First-principles data

InGaAlSb₃ [Imm2] by PBEsol → min. optical phonon freq. at Γ (imag. as negative) 41.85 cm⁻¹, direction-averaged lattice contribution to the thermal conductivity at 300 K 12.43 W m⁻¹ K⁻¹, lattice thermal conductivity (κxx + κyy + κzz)/3 at 300 K with one isotope per element 12.54 W m⁻¹ K⁻¹
LuOH [R3̄m] by AM05 → cell volume per atom 12 Å3/atom